When a neutral vanadium-on-strontium antisite in SrNi₂V₂O₈ (R3̄) (52-atom cell) is calculated with DFT (r2SCAN), the total spin moment per cell is 3 μB.

We ran DFT (r2SCAN) on SnGeSe3 (P-31m) and found that its density of states within about 0.4 eV of the Fermi energy is 0.347 states/eV per atom.

When CGe₃ (Pmmn) is calculated with r2SCAN+rVV10 (remark: doubtful: it includes the strain energy of another functional's geometry), the formation energy per atom is 0.41 eV per atom.

We ran DFT (PBEsol) on rutile-type PdF2 (P42/mnm) and found that its density of states within about 0.2 eV of the Fermi energy is 0.785 states/eV per atom.

We ran TM on a neutral barium monovacancy (next to 1 I and 10 P) in Ba₂P₇I (P2₁/m) (40-atom cell) (remark: doubtful: the moment doesn't fit the electron count, so bands are partly filled on this k-mesh) and found that its total spin moment per cell is 1 μB and its largest atomic spin magnetic moment is 0.086 μB.

When Tl substituting for Hg in Rb6HgS4 (P63mc) (1 in 4) is calculated with DFT (PBEsol) (remark: doubtful: the moment doesn't fit the electron count, so bands are partly filled on this k-mesh), the total spin moment per cell is 0.778 μB and the largest atomic spin magnetic moment is 0.129 μB.

When Au substituting for Mn in KMnF3 (I4/mcm) (1 in 8) is calculated with PBEsol+DMFT, the highest long-lived on-site d-electron moment in the paramagnetic (PM) phase is 4.913 μB and the max. d-shell μ_inst is 4.922 μB.

We ran DFT (r2SCAN) on a germanium dopant on a silicon site in Sc₃Zn₄Si₂ (P31m) (1 in 6) and found that its lattice parameter a is 6.479 Å, its c is 4.082 Å, its ⟨d_NN⟩ (dopant site, 9-fold coordination) is 2.726 Å and its volumetric strain based on volume per atom is 0.451 %.